Computed values

(010) HfZrTiSi4SbSe surface [Cmcm] by r²SCAN => specific surface energy 0.16 J m-2
(11-3) Y7As3Se6 surface [C2/m] by r²SCAN+rVV10 => specific surface energy 0.68 J m-2
(011) RbCuHfSeS2 surface [Cmcm] by r²SCAN => specific surface energy 0.45 J m-2
(0001) CsGa3Th3Te3 surface [P-31m] by r²SCAN+rVV10 => specific surface energy 0.18 J m-2
Ag2ZnSiSe4 [I-4], (101) surface by r²SCAN+rVV10 => specific surface energy 0.46 J m-2
(001) FeB-type TiSi surface by r²SCAN => specific surface energy 2.00 J m-2
(11-20) Be4ON2 surface [R3m] by r²SCAN+rVV10 => specific surface energy 1.97 J m-2
(10-14) KGd2H2S2 surface [R-3m] by r²SCAN => specific surface energy 0.67 J m-2
CuNO3 [Cc], (201) surface by r²SCAN+U+rVV10 (remark: may be polar) => specific surface energy 0.73 J m-2
(21-1) KSH surface [P2_1/m] by r²SCAN => specific surface energy 0.19 J m-2
(211) Na4AgAsSe surface [Imma] by r²SCAN => specific surface energy 0.45 J m-2
(0001) Sr12Ca4BiAs3Te10 surface [R3m] by r²SCAN+rVV10 => specific surface energy 0.56 J m-2
(211) Ag3VTe4 surface [P-43m] by r²SCAN (remark: may be polar) => specific surface energy 0.38 J m-2
(211) Heusler Rh2MnPb surface by r²SCAN => specific surface energy 1.48 J m-2
(100) Lu12Zr11PO41N surface [Cm] by r²SCAN => specific surface energy 1.30 J m-2
(010) Fe12CN2 surface [C2/c] by r²SCAN => specific surface energy 2.21 J m-2
AlVO3 [R-3], (2-1-13) surface by r²SCAN => specific surface energy 1.71 J m-2
(20-1) GdDy3Ni4 surface [Pm] by r²SCAN => specific surface energy 1.25 J m-2
(10-2) Na2Sr4(O2)5 surface [P-1] by r²SCAN => specific surface energy 0.39 J m-2
(110) ordered In0.5Al0.5Sb surface [Pmc2_1] by r²SCAN+rVV10 => specific surface energy 0.56 J m-2
Ti9W9Re8Tc6 [Fm-3m], (111) surface by GGA-PBEsol => specific surface energy 3.32 J m-2
Li3Ga2N3 [P3m1], (11-20) surface by r²SCAN => specific surface energy 1.38 J m-2
(100) MgPdTeO6 surface [P4_2nm] by r²SCAN => specific surface energy 1.48 J m-2
(0001) SnSbTeSeI surface [P321] by r²SCAN+rVV10 => specific surface energy 0.10 J m-2